Computed values

At the r2SCAN+rVV10 level, a 2-atom Au nanocluster on a single-layer 1T-SnS₂ nanosheet (lowest heaped or upright form) shows a shortest Au-Au distance in the cluster of 2.48 Å, a shortest distance to a surface S atom of 2.26 Å, a Bader charge transfer from the cluster to the support (positive when the cluster loses electrons) of -0.10 e, a Hirshfeld net spin population N↑ − N↓ of the cluster of 0.0 μB and an E_adh (vs. isolated cluster at its as-adsorbed geometry, positive if bound) of 1.52 eV.